DFT results

- MgO [Fm-3m], Hg on Mg's site, charge +2, spin 1, about Oh symmetry, nucleus: Mg with 6 O at 2.05 to 2.16 Å, 3.05 Å from the atom with the most spin, mean of 12 alike: r²SCAN on HSE06 geometries (remark: the isotropic part lacks core polarization) isotropic ²⁵Mg hyperfine coupling a 0.53 MHz, axial ²⁵Mg hyperfine coupling b (A∥ = a + 2b) -0.06 MHz
- θ-alumina [#12], Al-site Mg adjacent to Al-site Si (MgAl–SiAl), charge +1, spin 1/2, on the Al site with 4 O at a mean 1.77 Å and the Al site with 6 O at a mean 1.93 Å, about C1 symmetry, nucleus: Mg with 6 O at 1.98 to 2.12 Å, part of the defect, 2.12 Å from the atom with the most spin: DD-PBE0 on HSE06 geometries (remark: HSE06, which gave the structure, may spread the hole too far; the isotropic part lacks core polarization) isotropic ²⁵Mg hyperfine coupling a 1.62 MHz, axial ²⁵Mg hyperfine coupling b (A∥ = a + 2b) -0.27 MHz